{"formula": "RuIrCo3", "sg": "Imm2", "xc": "BEEF-vdW", "magnetic moment per atom [μ_B/atom]": 0.5}
{"formula": "FeCo2Ni", "sg": "P4mm", "case": "(110) surface, 5.2 Å thick layer", "xc": "DFT-PBEsol", "magnetic moment per atom [μ_B/atom]": 1.7}
{"formula": "Ba2Ag2CoO2Se2", "sg": "I4/mmm", "xc": "N12", "magnetic moment per atom [μ_B/atom]": 0.2}
{"formula": "GdScCu8Ga2", "sg": "P-4m2", "xc": "BEEF-vdW", "magnetic moment per atom [μ_B/atom]": 0.6}
{"formula": "Hf2Co4Ga3", "sg": "C2/m", "case": "(110) surface, 11.1 Å thick layer", "xc": "DFT-PBEsol", "magnetic moment per atom [μ_B/atom]": 0.0}
{"formula": "copper molybdate-III", "xc": "PBEsol+SOC", "remark": "not the ground state", "magnetic moment per atom [μ_B/atom]": 0.2}
{"formula": "CoPt2Ni", "sg": "I4/mmm", "case": "(100) surface, 3.8 Å thick layer", "xc": "DFT-HSE06", "remark": "doubtful: the cells may be in different spin or electronic states, so their differences needn't come from the stated change", "magnetic moment per atom [μ_B/atom]": 1.1}
{"formula": "CsUAuSe3", "sg": "Cmcm", "xc": "HISS", "magnetic moment per atom [μ_B/atom]": 0.3}